Relaxed structures from a DFT study of SiHCl2 adsorbed on Si-terminated TaSi2(10-12) precovered with 9.2 Cl per nm²

They can include metastable forms and reference structures, such as a clean host or a free molecule. Learned potentials proposed many of the starting structures, and made any amorphous part.

A slab (Cl16HSi61Ta27), relaxed in rev-vdW-DF2 with the first 45 atoms held:
105
Lattice="14.3049 0 0 -4.6427 10.6756 0 0 0 25" pbc="T T F"
Si 10.787 1.638 6
Si 6.519 2.264 6.038
Si -0.298 5.197 6
Si 9.74 5.822 6.038
Si 2.923 8.755 6
Si -1.344 9.381 6.038
Si 13.721 0.529 6.488
Si 2.636 4.087 6.488
Si 5.857 7.646 6.488
Ta 8.317 0.564 6.88
Si 4.068 1.101 6.86
Ta 11.538 4.123 6.88
Si 7.289 4.66 6.86
Ta 0.454 7.681 6.88
Si 10.509 8.218 6.86
Ta 0.257 3.004 7.31
Ta 3.478 6.563 7.31
Ta 6.698 10.121 7.31
Ta 1.67 0.107 7.74
Ta 4.891 3.665 7.74
Ta 8.112 7.224 7.74
Si 9.069 3.049 7.759
Si -2.015 6.607 7.759
Si 1.205 10.166 7.759
Si 12.182 1.921 8.132
Si 1.098 5.48 8.132
Si 4.319 9.038 8.132
Si 6.761 2.045 8.581
Si 2.493 2.671 8.62
Si 9.981 5.604 8.581
Si 5.714 6.229 8.62
Si -1.103 9.162 8.581
Si 8.935 9.788 8.62
Si 9.695 0.936 9.069
Si -1.389 4.494 9.069
Si 1.831 8.053 9.069
Si 0.042 1.508 9.442
Si 3.263 5.067 9.442
Si 6.483 8.625 9.442
Ta 4.291 0.971 9.461
Ta 7.512 4.53 9.461
Ta 10.733 8.088 9.461
Ta 10.536 3.411 9.891
Ta -0.548 6.97 9.891
Ta 2.672 10.528 9.891
Ta 11.957 0.508 10.312
Si 5.043 3.473 10.301
Ta 4.088 7.613 10.308
Si -2.795 10.558 10.345
Ta 0.84 4.085 10.368
Si 8.292 7.009 10.355
Si 8.171 2.316 10.682
Si 11.396 5.85 10.687
Si 0.299 9.425 10.664
Si 2.739 2.44 11.096
Si 9.177 9.548 11.109
Si 4.93 10.173 11.123
Si 5.878 5.985 11.244
Si 12.743 3.053 11.348
Si 1.674 6.622 11.285
Si 5.667 1.34 11.663
Si 8.863 4.863 11.66
Si -2.159 8.407 11.704
Ta 3.497 4.902 11.947
Si 2.449 9.013 12.034
Ta 0.328 1.413 12.124
Si 10.288 2.03 12.131
Si -0.828 5.503 12.076
Ta 6.791 8.55 12.085
Ta 6.539 3.707 12.407
Ta 3.297 0.239 12.509
Ta 9.709 7.307 12.53
Ta 7.928 0.799 12.751
Ta 11.053 4.529 12.843
Si 11.875 0.453 12.899
Si 4.43 7.93 12.904
Ta 0.116 8.031 12.856
Si 1.24 4.032 12.971
Si -3.693 9.775 13.15
Si 4.207 2.728 13.166
Si 7.239 6.126 13.276
Si 0.971 10.364 13.453
Si 8.77 3.091 13.706
Si -2.063 6.786 13.766
Si 5.199 10.098 13.847
Si 2.033 2.006 14.008
Cl 3.754 6.24 14.109
Cl 8.28 8.721 14.178
Si 13.31 1.623 14.32
Cl 9.706 5.761 14.612
Cl 5.508 3.291 14.844
Cl -2.154 9.864 14.822
Cl 12.083 3.346 14.915
Cl 0.597 4.791 14.852
Cl 1.085 7.892 15
Cl 6.812 0.375 15.087
Cl 6.713 6.277 15.321
Cl 8.89 2.941 15.806
Cl 5.483 9.736 15.889
Cl 2.197 2.207 16.061
Cl 13.443 0.769 16.198
Si -2.369 6.73 16.242
H 11.602 5.359 16.7
Cl 10.401 7.989 16.874
Cl -0.78 7.266 17.448

A slab (Cl16HSi61Ta27), relaxed in rev-vdW-DF2 with the first 45 atoms held:
105
Lattice="14.3049 0 0 -4.6427 10.6756 0 0 0 25" pbc="T T F"
Si 10.787 1.638 6
Si 6.519 2.264 6.038
Si -0.298 5.197 6
Si 9.74 5.822 6.038
Si 2.923 8.755 6
Si -1.344 9.381 6.038
Si 13.721 0.529 6.488
Si 2.636 4.087 6.488
Si 5.857 7.646 6.488
Ta 8.317 0.564 6.88
Si 4.068 1.101 6.86
Ta 11.538 4.123 6.88
Si 7.289 4.66 6.86
Ta 0.454 7.681 6.88
Si 10.509 8.218 6.86
Ta 0.257 3.004 7.31
Ta 3.478 6.563 7.31
Ta 6.698 10.121 7.31
Ta 1.67 0.107 7.74
Ta 4.891 3.665 7.74
Ta 8.112 7.224 7.74
Si 9.069 3.049 7.759
Si -2.015 6.607 7.759
Si 1.205 10.166 7.759
Si 12.182 1.921 8.132
Si 1.098 5.48 8.132
Si 4.319 9.038 8.132
Si 6.761 2.045 8.581
Si 2.493 2.671 8.62
Si 9.981 5.604 8.581
Si 5.714 6.229 8.62
Si -1.103 9.162 8.581
Si 8.935 9.788 8.62
Si 9.695 0.936 9.069
Si -1.389 4.494 9.069
Si 1.831 8.053 9.069
Si 0.042 1.508 9.442
Si 3.263 5.067 9.442
Si 6.483 8.625 9.442
Ta 4.291 0.971 9.461
Ta 7.512 4.53 9.461
Ta 10.733 8.088 9.461
Ta 10.536 3.411 9.891
Ta -0.548 6.97 9.891
Ta 2.672 10.528 9.891
Ta 11.953 0.508 10.303
Si 5.058 3.482 10.307
Ta 4.094 7.617 10.309
Ta 0.842 4.09 10.365
Si 8.296 7.01 10.362
Si -2.798 10.557 10.357
Si 8.184 2.322 10.686
Si 11.392 5.862 10.694
Si 0.297 9.425 10.665
Si 2.756 2.445 11.095
Si 4.916 10.204 11.133
Si 9.131 9.516 11.208
Si 5.892 5.991 11.255
Si 1.671 6.627 11.287
Si 12.755 3.045 11.352
Si 8.869 4.879 11.649
Si 5.684 1.363 11.666
Si -2.186 8.425 11.746
Ta 3.508 4.909 11.946
Ta 6.709 8.533 11.948
Si 2.435 9.008 12.034
Ta 0.365 1.42 12.116
Si 10.332 1.967 12.134
Si -0.831 5.503 12.061
Ta 6.567 3.742 12.416
Ta 3.33 0.252 12.502
Ta 9.752 7.272 12.582
Ta 7.944 0.809 12.759
Ta 11.068 4.512 12.84
Si 11.922 0.312 12.918
Si 1.254 4.011 12.94
Si 4.402 7.946 12.909
Ta 0.1 8.051 12.863
Si 4.236 2.756 13.169
Si -3.735 9.821 13.219
Si 7.268 6.302 13.286
Si 0.997 10.383 13.457
Si 8.819 3.09 13.695
Si -2.001 6.697 13.827
Si 5.222 10.039 13.854
Si 2.076 2.014 14.005
Cl 3.74 6.256 14.12
Si 13.301 1.605 14.29
Cl 9.708 5.701 14.632
Cl 9.216 8.79 14.634
Cl 5.562 3.363 14.843
Cl 0.625 4.808 14.792
Cl -2.062 9.857 14.798
Cl 12.095 3.335 14.879
Cl 6.827 0.4 15.096
Cl 0.947 7.989 15.084
Cl 6.756 6.493 15.329
Cl 8.933 2.883 15.796
Cl 5.529 9.749 15.902
Cl 2.228 2.228 16.054
Cl 13.466 0.879 16.225
Si -2.131 6.42 16.333
H 11.42 5.192 16.679
Cl -3.156 7.975 17.239
Cl -0.404 6.226 17.461

A slab (Cl16HSi61Ta27), relaxed in rev-vdW-DF2 with the first 45 atoms held:
105
Lattice="14.3049 0 0 -4.6427 10.6756 0 0 0 25" pbc="T T F"
Si 10.787 1.638 6
Si 6.519 2.264 6.038
Si -0.298 5.197 6
Si 9.74 5.822 6.038
Si 2.923 8.755 6
Si -1.344 9.381 6.038
Si 13.721 0.529 6.488
Si 2.636 4.087 6.488
Si 5.857 7.646 6.488
Ta 8.317 0.564 6.88
Si 4.068 1.101 6.86
Ta 11.538 4.123 6.88
Si 7.289 4.66 6.86
Ta 0.454 7.681 6.88
Si 10.509 8.218 6.86
Ta 0.257 3.004 7.31
Ta 3.478 6.563 7.31
Ta 6.698 10.121 7.31
Ta 1.67 0.107 7.74
Ta 4.891 3.665 7.74
Ta 8.112 7.224 7.74
Si 9.069 3.049 7.759
Si -2.015 6.607 7.759
Si 1.205 10.166 7.759
Si 12.182 1.921 8.132
Si 1.098 5.48 8.132
Si 4.319 9.038 8.132
Si 6.761 2.045 8.581
Si 2.493 2.671 8.62
Si 9.981 5.604 8.581
Si 5.714 6.229 8.62
Si -1.103 9.162 8.581
Si 8.935 9.788 8.62
Si 9.695 0.936 9.069
Si -1.389 4.494 9.069
Si 1.831 8.053 9.069
Si 0.042 1.508 9.442
Si 3.263 5.067 9.442
Si 6.483 8.625 9.442
Ta 4.291 0.971 9.461
Ta 7.512 4.53 9.461
Ta 10.733 8.088 9.461
Ta 10.536 3.411 9.891
Ta -0.548 6.97 9.891
Ta 2.672 10.528 9.891
Ta 11.946 0.519 10.303
Si 5.054 3.446 10.315
Ta 0.866 4.07 10.312
Si 8.271 7.018 10.314
Ta 4.088 7.617 10.318
Si -2.76 10.58 10.351
Si 8.187 2.314 10.669
Si 11.351 5.875 10.68
Si 0.315 9.428 10.679
Si 4.911 10.216 11.134
Si 2.714 2.426 11.247
Si 1.701 6.664 11.169
Si 9.113 9.585 11.218
Si 12.8 3.066 11.31
Si 5.888 5.995 11.277
Si -2.203 8.443 11.645
Si 8.896 4.941 11.695
Si 5.672 1.349 11.758
Ta 6.73 8.561 11.927
Ta 0.362 1.442 12.03
Ta 3.462 4.923 12.009
Si -0.867 5.451 12.034
Si 10.369 1.97 12.134
Si 2.462 9.001 12.119
Ta 6.583 3.763 12.388
Ta 9.781 7.367 12.379
Ta 3.417 0.109 12.538
Ta 7.997 0.892 12.787
Ta 11.101 4.45 12.834
Ta 0.008 8.061 12.836
Si 4.457 7.87 12.878
Si 11.934 0.325 12.968
Si -3.706 9.892 13.095
Si 4.259 2.849 13.213
Si 1.158 5.544 13.189
Si 7.413 6.404 13.251
Si 8.817 3.246 13.59
Si 1.407 3.3 13.603
Si -2.235 6.697 13.675
Si 1.276 10.287 13.723
Si 5.226 9.938 13.793
Cl 4.057 6.213 14.199
Si 13.457 1.464 14.315
Cl -1.424 9.223 14.625
Cl 3.567 1.468 14.742
Cl 9.618 8.678 14.667
Cl 12.451 3.384 14.776
Cl 5.846 3.602 14.828
Cl 1.041 6.903 14.921
Cl 9.658 4.624 15.039
Cl 8.49 1.695 15.223
Cl 7.123 6.568 15.329
Cl 1.426 3.513 15.747
Cl -2.162 6.513 15.795
Cl 5.436 9.536 15.843
Cl 1.469 10.123 15.812
Si 13.608 0.64 16.554
H 8.163 10.086 16.76
Cl 1.249 0.18 17.078
Cl 12.887 2.067 17.848

A slab (Cl16HSi61Ta27), relaxed in rev-vdW-DF2 with the first 45 atoms held:
105
Lattice="14.3049 0 0 -4.6427 10.6756 0 0 0 25" pbc="T T F"
Si 10.787 1.638 6
Si 6.519 2.264 6.038
Si -0.298 5.197 6
Si 9.74 5.822 6.038
Si 2.923 8.755 6
Si -1.344 9.381 6.038
Si 13.721 0.529 6.488
Si 2.636 4.087 6.488
Si 5.857 7.646 6.488
Ta 8.317 0.564 6.88
Si 4.068 1.101 6.86
Ta 11.538 4.123 6.88
Si 7.289 4.66 6.86
Ta 0.454 7.681 6.88
Si 10.509 8.218 6.86
Ta 0.257 3.004 7.31
Ta 3.478 6.563 7.31
Ta 6.698 10.121 7.31
Ta 1.67 0.107 7.74
Ta 4.891 3.665 7.74
Ta 8.112 7.224 7.74
Si 9.069 3.049 7.759
Si -2.015 6.607 7.759
Si 1.205 10.166 7.759
Si 12.182 1.921 8.132
Si 1.098 5.48 8.132
Si 4.319 9.038 8.132
Si 6.761 2.045 8.581
Si 2.493 2.671 8.62
Si 9.981 5.604 8.581
Si 5.714 6.229 8.62
Si -1.103 9.162 8.581
Si 8.935 9.788 8.62
Si 9.695 0.936 9.069
Si -1.389 4.494 9.069
Si 1.831 8.053 9.069
Si 0.042 1.508 9.442
Si 3.263 5.067 9.442
Si 6.483 8.625 9.442
Ta 4.291 0.971 9.461
Ta 7.512 4.53 9.461
Ta 10.733 8.088 9.461
Ta 10.536 3.411 9.891
Ta -0.548 6.97 9.891
Ta 2.672 10.528 9.891
Ta 11.957 0.508 10.312
Si 5.043 3.473 10.301
Ta 4.088 7.613 10.307
Si -2.795 10.558 10.344
Ta 0.84 4.085 10.369
Si 8.292 7.009 10.355
Si 8.171 2.316 10.682
Si 11.397 5.85 10.688
Si 0.299 9.426 10.664
Si 2.739 2.44 11.095
Si 9.177 9.547 11.109
Si 4.93 10.173 11.123
Si 5.878 5.985 11.244
Si 12.743 3.053 11.348
Si 1.673 6.622 11.285
Si 5.667 1.34 11.663
Si 8.863 4.863 11.66
Si -2.159 8.407 11.704
Ta 3.498 4.904 11.947
Si 2.449 9.013 12.034
Ta 0.328 1.412 12.125
Si 10.288 2.031 12.131
Si -0.827 5.505 12.078
Ta 6.791 8.55 12.085
Ta 6.539 3.707 12.407
Ta 3.298 0.239 12.508
Ta 9.707 7.307 12.53
Ta 7.928 0.799 12.751
Ta 11.053 4.53 12.844
Si 11.874 0.453 12.899
Si 4.43 7.928 12.903
Ta 0.116 8.031 12.855
Si 1.242 4.031 12.972
Si -3.692 9.775 13.148
Si 4.207 2.729 13.165
Si 7.238 6.126 13.277
Si 0.971 10.363 13.452
Si 8.77 3.09 13.707
Si -2.066 6.787 13.764
Si 5.198 10.097 13.846
Si 2.035 2.006 14.006
Cl 3.755 6.239 14.11
Cl 8.279 8.72 14.178
Si 13.31 1.622 14.321
Cl 9.707 5.76 14.613
Cl 5.508 3.29 14.844
Cl -2.154 9.864 14.822
Cl 12.082 3.343 14.915
Cl 0.592 4.789 14.851
Cl 1.084 7.888 14.999
Cl 6.812 0.374 15.087
Cl 6.713 6.277 15.322
Cl 8.89 2.94 15.808
Cl 5.482 9.735 15.889
Cl 2.2 2.208 16.059
Cl 13.448 0.769 16.198
Si -2.366 6.728 16.241
H 11.606 5.357 16.699
Cl 10.402 7.985 16.872
Cl -0.779 7.272 17.446

A slab (Cl14Si60Ta27), relaxed in rev-vdW-DF2 with the first 45 atoms held:
101
Lattice="14.3049 0 0 -4.6427 10.6756 0 0 0 25" pbc="T T F"
Si 10.787 1.638 6
Si 6.519 2.264 6.038
Si -0.298 5.197 6
Si 9.74 5.822 6.038
Si 2.923 8.755 6
Si -1.344 9.381 6.038
Si 13.721 0.529 6.488
Si 2.636 4.087 6.488
Si 5.857 7.646 6.488
Ta 8.317 0.564 6.88
Si 4.068 1.101 6.86
Ta 11.538 4.123 6.88
Si 7.289 4.66 6.86
Ta 0.454 7.681 6.88
Si 10.509 8.218 6.86
Ta 0.257 3.004 7.31
Ta 3.478 6.563 7.31
Ta 6.698 10.121 7.31
Ta 1.67 0.107 7.74
Ta 4.891 3.665 7.74
Ta 8.112 7.224 7.74
Si 9.069 3.049 7.759
Si -2.015 6.607 7.759
Si 1.205 10.166 7.759
Si 12.182 1.921 8.132
Si 1.098 5.48 8.132
Si 4.319 9.038 8.132
Si 6.761 2.045 8.581
Si 2.493 2.671 8.62
Si 9.981 5.604 8.581
Si 5.714 6.229 8.62
Si -1.103 9.162 8.581
Si 8.935 9.788 8.62
Si 9.695 0.936 9.069
Si -1.389 4.494 9.069
Si 1.831 8.053 9.069
Si 0.042 1.508 9.442
Si 3.263 5.067 9.442
Si 6.483 8.625 9.442
Ta 4.291 0.971 9.461
Ta 7.512 4.53 9.461
Ta 10.733 8.088 9.461
Ta 10.536 3.411 9.891
Ta -0.548 6.97 9.891
Ta 2.672 10.528 9.891
Ta 11.963 0.522 10.293
Si 5.032 3.452 10.324
Ta 0.859 4.09 10.296
Si 8.269 7.011 10.312
Ta 4.095 7.631 10.309
Si -2.777 10.591 10.352
Si 8.179 2.312 10.672
Si 11.371 5.87 10.677
Si 0.307 9.442 10.689
Si 4.922 10.228 11.126
Si 1.68 6.665 11.223
Si 9.122 9.551 11.193
Si 2.624 2.457 11.298
Si 12.799 3.093 11.267
Si 5.905 6.018 11.269
Si -2.179 8.442 11.625
Si 8.899 4.92 11.688
Si 5.64 1.378 11.798
Ta 6.743 8.566 11.925
Ta 0.227 1.356 12.032
Ta 3.482 4.968 11.966
Si -0.802 5.465 12.049
Si 2.448 9.02 12.139
Si 10.367 1.96 12.168
Ta 6.579 3.771 12.379
Ta 9.79 7.337 12.381
Ta 3.363 0.154 12.541
Ta 7.99 0.876 12.782
Ta 11.11 4.453 12.832
Ta 0.009 8.06 12.833
Si 12.056 0.388 12.915
Si 4.463 7.958 12.893
Si -3.699 9.829 13.104
Si 4.197 2.891 13.214
Si 1.209 4.935 13.184
Si 7.4 6.388 13.242
Si 8.801 3.224 13.59
Si -2.205 6.705 13.671
Si 1.208 10.325 13.71
Si 5.351 10.054 13.78
Cl 4.023 6.271 14.144
Si 0.232 3.077 14.316
Si 13.728 0.72 14.571
Cl -1.441 9.281 14.634
Cl 3.145 1.645 14.685
Cl 9.611 8.515 14.684
Cl 5.746 3.474 14.813
Cl 12.426 3.468 14.822
Cl 0.988 6.723 14.78
Cl 9.666 4.612 15.03
Cl 8.454 1.695 15.237
Cl 7.068 6.494 15.318
Cl -2.171 6.567 15.792
Cl 5.648 9.646 15.815
Cl 1.355 10.251 15.801
Cl 0.909 3.31 16.295
